According to LDA, AlNb4Mo5 (space group P4/mmm) has a density of states within about 0.2 eV of the Fermi level of 0.854 states/eV per atom.
At the WC level, Mo3Pt2Cu3 (space group R32) shows a density of states within about 0.2 eV of the Fermi level of 0.548 states/eV per atom.
According to r2SCAN, CuAg2N (space group C2/m) (with the lattice vectors of CuAg2O) has a density of states within about 0.2 eV of the Fermi level of 0.361 states/eV per atom.
At the PBEsol level, Ca5Mg4Al (space group P4/mmm) shows a density of states within about 0.2 eV of the Fermi level of 0.754 states/eV per atom.
At the r2SCAN level, Ti3Mo5 (space group P4/mmm) shows a density of states within about 0.2 eV of the Fermi level of 1.067 states/eV per atom and an energy relative to the Cmmm structure of -51.00 meV/atom.
At the HSE06 level, NiSiP2 (space group P-4m2) (biaxially strained by +1% in the (001) plane) shows a density of states within about 0.2 eV of the Fermi level of 0.255 states/eV per atom and a mean Fermi velocity of 7.654 10⁵ m/s.
At the TPSS level, TiNi3 (space group I4/mmm) shows a density of states within about 0.2 eV of the Fermi level of 0.775 states/eV per atom and a mean Fermi velocity of 2.264 10⁵ m/s.
At the MS2 level, Sc4Au3Cu (space group P4/mmm) shows a density of states within about 0.2 eV of the Fermi level of 0.638 states/eV per atom.
According to PBEsol, BaAg2GeSe3S (space group Cm) (biaxially strained by -1.5% in the (010) plane) has a density of states within about 0.2 eV of the Fermi level of 0.011 states/eV per atom, an energy relative to the unstrained cell of 2.726 meV/atom and a mean in-plane stress, positive in tension of -1.128 GPa.
According to rVV10, MoS2 (space group R-3m) has a density of states within about 0.2 eV of the Fermi level of 0.465 states/eV per atom, a mean Fermi velocity of 3.604 10⁵ m/s, a shear modulus (Hill average) of 34.61 GPa, a Young's modulus (Hill average) of 84.04 GPa, an elastic constant C11 of 154.9 GPa and an elastic constant C12 of 2.28 GPa. When MoS2 (phase not stated) is measured, the Young's modulus is 270 GPa (single and few-layer).
According to PBEsol, Nb2Ti4Co3 (space group P-3m1) has a density of states within about 0.2 eV of the Fermi level of 1.140 states/eV per atom, a spin polarisation near the Fermi level of -6.13 % and a largest spin moment on one atom of 0.674 μB.
At the r²SCAN+rVV10 level, PdAgCu3 (space group C2/c) shows a density of states within about 0.2 eV of the Fermi level of 0.287 states/eV per atom.